Computed values

- LaPd2Si2 (101) surface (No. 139), terminated by La over Pd: r2SCAN work function φ 1.99 eV
- CuGe2As3 (Cc), (001) surface, ending in 3 As over CuGe2: r2SCAN work function φ 5.61 eV
- V7O13 (110) surface (No. 2), terminated by VO2 (out of V3O4) over VO2 (out of VO3), VO, O, VO2, V, 2 O, O and O: r2SCAN work function φ 5.29 eV
- CuSn2As3 (11-1) surface (No. 9), terminated by a half-occupied layer of CuSn over As: r²SCAN+rVV10 work function φ 4.84 eV